{"formula": "Zr4AlC2", "sg": "Cmcm", "xc": "r²SCAN", "principal component of the electric field gradient at the aluminum site [×10²¹ V/m²]": 1.33, "asymmetry parameter of the electric field gradient at Al": 0.18, "magnitude of the Al quadrupole coupling constant [MHz]": 4.72, "Al NQR frequency ν_NQR (highest line) [MHz]": 1.41, "principal component of the electric field gradient at the carbon site [×10²¹ V/m²]": 0.37, "asymmetry parameter of the electric field gradient at C": 0.72}
{"formula": "C12H16B2CaO6", "sg": "P-1", "xc": "r2SCAN+rVV10 shifted to the HSE06 gap", "long-wavelength limit of the optical refractive index n_∞": 1.71, "high-frequency dielectric constant": 2.94, "n(589 nm)": 1.75, "double refraction at long wavelengths": 0.175, "Δn at 589 nm": 0.196, "Abbe number": 28}